Simulation summary

| crystal | case | functional | remark | result |
|---|---|---|---|---|
| a 6-atom Sn cluster on Si(100)-(2×1), with one H on each dimer atom | lowest form found, unreacted with the surface | rev-vdW-DF2 | the same calculation in r2SCAN+rVV10 missed its lab check; the intact adatom is only metastable | per-atom dissociation energy of the supported cluster into isolated adatoms 1.61 eV |
| Ni_3 on clean rutile TiO2(110) | lowest-energy structure found, unreacted with the surface | DFT-PBEsol | the same calculation in r2SCAN+rVV10 missed its lab check; depends on the slab's thickness | per-atom dissociation energy of the supported cluster into isolated adatoms 0.34 eV; energy to remove one atom from the cluster as an isolated adatom 0.70 eV; E_form per atom (vs. bulk metal) 1.94 eV; mean adsorption energy per atom relative to free atoms (positive = exothermic) 3.52 eV |